crystal  symmetry  theory  remark  alloy formation enthalpy from the P-3m1 parent compounds Sr2LaFe3O9 and Sr2LaRu3O9 [meV atom⁻¹]
Sr2LaFe2RuO9  P-3m1  vdW-DF-C09  doubtful: it includes the strain energy of another functional's geometry  -2.702